Crystal; Space group; Method; Remark; E_form [eV atom⁻¹]
MgGeN2; R3m; PBEsol; -; -0.48
Co2PtPdSi2; P4mm; PBEsol; -; -0.61
Ca6PtAg; Amm2; PBEsol; -; -0.38
YSc2GaN4; Pmm2; optB88-vdW; doubtful: it includes the strain energy of another functional's geometry; -1.50
chalcopyrite CuGaS2; -; vdW-DF3-opt2; doubtful: it includes the strain energy of another functional's geometry; -0.67
RbKBaSrBr6; R3; MS-PBEl; -; -2.12
Ti2W3N5; P-6m2; MS-PBEl; doubtful: it includes the strain energy of another functional's geometry; -0.69
ordered AgGaTe1.5S0.5; C2; r2SCAN; -; -0.40